Calculated properties

a-InGaZnO4 model prepared by cooling at 270 K/ps, O atom (bonded to 2 Ga and 1 Zn at 1.89 to 2.03 Å), no defects, quench #7 by r2SCAN (remark: such values missed their lab check; a learned potential made the glass; the sign means little, as η is near 1) → quadrupole coupling C_Q of ¹⁷O 5.01 MHz, field-gradient asymmetry η 0.95